formula; space group; method; Drude plasma frequency [eV]; RMS Fermi velocity [×10⁵ m/s]; ρλ [×10⁻¹⁶ Ω m²]; ħω_p,min [eV]; largest intraband plasma frequency [eV]; ρλ along the most favorable axis [×10⁻¹⁶ Ω m²]
Mn5Ge3B; P63/mcm; r²SCAN; 2.98; 3.56; 21.6; 2.82; 3.05; 20.7
tetragonal La₈BiSb₅ (lanthanum bismuth antimonide); I4̄; r2SCAN+rVV10; 1.83; 1.94; 30.3; 1.81; 1.86; 29.9